DFT results

formula & case & method & remark & threshold defect concentration (10% decrease in lattice thermal conductivity κ_lat, 300 K) [cm^-3] & threshold defect concentration (50% decrease in lattice thermal conductivity κ_lat, 300 K) [cm^-3] \\
\hline
4H-SiC & point defect Zn_C, 4H, C(h) site, charge state +1, 3 unpaired electrons, free-carrier scattering neglected, directionally averaged & PBEsol (partly with r2SCAN force constants) + T-matrix and Boltzmann transport & the same calculation in r2SCAN missed its lab check on dopants that give free carriers; the defect's scattering is probably a little low; leaves out scattering by the defect's spin or reorientation; from a small supercell, whose images affect the defect strongly & 1.4e+18 & 4.3e+19 \\